r2SCAN gives the He interstitial (He_i) in SrVSi2O6 (C2/c, No. 15) a difference in total cell magnetic moment (with minus without one interstitial He atom) of 0.00 μB.

r2SCAN gives the He interstitial (He_i) in Zr5Sn3C (P6_3/mcm, No. 193) a difference in total cell magnetic moment (with minus without one interstitial He atom) of 0.00 μB.

r2SCAN predicts that the He interstitial (He_i) in ZnTa2O6 (R3, No. 146) has a difference in total cell magnetic moment (with minus without one interstitial He atom) of 0.00 μB.

r2SCAN predicts that the He interstitial (He_i) in Sc6WN8 (Fmm2, No. 42) has a difference in total cell magnetic moment (with minus without one interstitial He atom) of 0.00 μB.

r2SCAN predicts that the He interstitial (He_i) in Ni2PtGa3 (Cmmm, No. 65) has a difference in total cell magnetic moment (with minus without one interstitial He atom) of 0.00 μB.

r2SCAN gives interstitial He in Sr2Hf6N9 (P-31m) a difference in total cell magnetic moment (with minus without one interstitial He atom) of 0.00 μB.

r2SCAN predicts that the He interstitial (He_i) in Rb2HfO3 (Cmcm, No. 63) has a difference in total cell magnetic moment (with minus without one interstitial He atom) of 0.00 μB.